According to HSE06-D3(BJ)//r2SCAN+rVV10, the reaction Hf(NEtMe)4 → Hf(NEtMe)3* + NEtMe* (with further changes of bonds; Hf(NEtMe)4 = tetrakis(ethylmethylamido)hafnium) on wurtzite CoO(0001) with 5.7 bridging OH per nm² (a model of cobalt's native oxide) (1.40 nm² cell) (remark: not checked against measurements; other bonds change too) has an energy of the adsorbed products relative to the separated reactants, with surface annealing of -2.48 eV. At the RPBE//rev-vdW-DF2 level, the reaction Al(acac)(CH3)* → Al(CH3)* + acac* on Rh(211) (acac: acetylacetonate) (remark: this method puts whole depositions too far uphill) shows a reaction energy with each species adsorbed separately of 0.09 eV. At the optB88-vdW//rev-vdW-DF2 level, CH2C* + O* -> CHC* + OH* on Mo (111) (remark: not checked against measurements) shows a reaction energy with each species adsorbed separately of 0.04 eV. At the r2SCAN+rVV10//rev-vdW-DF2 level, the reaction H2* + Cl* → HCl* + H* on Ru(0001) (remark: not checked against measurements) shows a reaction energy with each species adsorbed separately of 1.42 eV. According to rev-vdW-DF2, the bond scission of adsorbed SiHF3 that gives SiHF2* and F* on iridium (111) (remark: not checked against measurements) has a reaction energy with each species adsorbed separately of 0.64 eV. At the r2SCAN+rVV10 level, the reaction Si-C + H2 → Si-H + H-C of one molecule with one Si-C bond in SiOCN glass (H atomic fraction 11%, model stoichiometry Si40O40N18C10H14) (at one 1.98 Å bond picked for a low transition state, with the attacked Si bonded to 2 O, 1 N and 1 C, and the leaving C to 2 H and 2 Si at angles of 97°, 109° and 140° to the bond) (remark: this method missed its lab check on reaction energies; the glass is a bond-switching model) shows a reaction energy relative to the gas-phase molecule and the pristine glass (negative = exothermic) of -2.03 eV. At the r2SCAN+rVV10 level, the etch step (*O)SiF3 + HF(g) + H2O(g) → *OH + H2O(g) + SiF4(g) (HF breaking the last Si-O back bond, with H2O as the proton's relay; once the site has reacted with 2 HF) on amorphous SiO2 with a surface concentration of 1.4 free –OH sites/nm² (at the silicon atom originally bound to fluorine at 1.56, 1.57 and 1.58 Å and to oxygen at 1.59 Å, with the 1.59 Å bond being cleaved, 1.45 nm² slab model) (remark: not checked against measurements; one patch of a glass that a learned potential made; one site of one small amorphous model; the surface is metastable, as it has a lower form) shows a ΔE (separated reactants → separated products) of -0.04 eV, an energy of reaction for the most favourable site examined, with reactants and products at infinite separation of -0.12 eV, a ΔE_rxn from isolated reactants to adsorbed products (before desorption) of -1.20 eV and a ΔE_des for removal of both gas-phase products of 1.17 eV. At the rev-vdW-DF2 level, CH3NH2* ⟶ CH2NH2* + H* at the Si-terminated (011) facet of PtSi (lattice constants b < a < c) (remark: not checked against measurements) shows a reaction energy with each species adsorbed separately of 0.00 eV. According to rev-vdW-DF2//r2SCAN+rVV10, the reaction H* + H* → H2(g) (recombinative desorption) with one atom from each of two neighbouring top atoms that aren't dimerised (GeH-H and GeH-H) on H-covered Si(001)-2×1, with its top two layers of Ge (2.36 nm² cell) (remark: not checked against measurements) has a reaction energy including product desorption of -0.13 eV, a reaction energy with products still adsorbed of -0.17 eV and an E_des (product) of 0.04 eV. According to rev-vdW-DF2//r2SCAN+rVV10, the reaction [C5H7O2]* + WCl5 → Cl* + [C5H7O2]WCl4 at a full inhibitor layer of acetylacetone (enol) (bound by Hacac + OH* → C5H7O2* + H2O; 3.6 per nm²) on non-crystalline Al2O3 with 7.2 surface OH groups per square nanometer (slab cell with a surface area of 1.11 nm²) (remark: not checked against measurements; one patch of a glass that a learned potential made; the slab has a lower form) has a ΔE_rxn (separated reactants → separated products) of -0.44 eV. According to rev-vdW-DF2, Al(CH3CH(CH2)CH3)I* decomposition to AlI* and CH3CH(CH2)CH3* on the Al termination of Al3Ta(110) (remark: this method puts whole depositions too far uphill; the surface itself rearranges) has a reaction energy with each species adsorbed separately of 0.58 eV. According to r2SCAN+rVV10//rev-vdW-DF2, the bond scission of adsorbed CH2CNH that gives CH2CN* and H* on copper (111) (remark: not checked against measurements) has a reaction energy with each species adsorbed separately of -0.09 eV.